Simulation summary

r2SCAN run on Mg9PtSi10P20 (I-4) finished: bulk modulus = 82 GPa
PBEsol run on AgIn26As26I (No. 160) finished: bulk modulus = 54 GPa
r2SCAN run on Th3As5S (No. 14) finished: bulk modulus = 89 GPa
r2SCAN run on Y2AgAuO4 (P-6m2) finished: bulk modulus = 120 GPa
r2SCAN run on luzonite Ga3AlAs4 (P-43m) finished: bulk modulus = 73 GPa
r2SCAN run on copper telluride CuTe (No. 164) finished: bulk modulus = 33 GPa
r2SCAN+rVV10 run on V2O5 (P1) finished: bulk modulus = 100 GPa; vs experiment: V2O5 (Pmmn): bulk modulus = 50 GPa
r2SCAN run on Cu2O (I41/amd) finished: bulk modulus = 96 GPa; vs experiment: Cu2O (Cu2O type, Pn-3m): bulk modulus = 105.7 GPa (293 K, adiabatic, Hill average from single-crystal elastic constants, ultrasonic pulse)
r2SCAN+rVV10 run on CsLi2TlTiO4 (No. 1) finished: bulk modulus = 36 GPa
r2SCAN+D4 run on gallium aluminum selenide GaAl2Se3 (No. 15) finished: bulk modulus = 29 GPa
r2SCAN run on yttrium hafnium nitride YHf2N3 (No. 164) finished: bulk modulus = 240 GPa
r2SCAN run on scandium vanadium carbide ScV5C5 (No. 10) finished: bulk modulus = 221 GPa